DFT results

orthorhombic Al2CO (Pna2_1, No. 33) was studied in HSE06, where its calculated direct gap Eg^dir equals 4.42 eV.